{"formula": "Br/Si(100) at a coverage of 6.8 nm⁻² (substrate initially bare with p(2×2) buckled dimers)", "case": "recoil ejection of Br from the surface, 1.18 nm² slab at 0 K, outermost Br with 1 bond to substrate Si, launched at 4.868 eV along the outward normal, single run", "xc": "r2SCAN molecular dynamics", "kinetic energy of the Br along the normal (at 16.15 fs) [eV]": 3.99, "kinetic energy of the Br along the normal (at 34.85 fs) [eV]": 2.76, "kinetic energy of the Br along the normal (at 53.53 fs) [eV]": 1.84, "kinetic energy of the Br along the normal (at 81.35 fs) [eV]": 0.97, "kinetic energy of the Br along the normal (at 121.1 fs) [eV]": 0.59}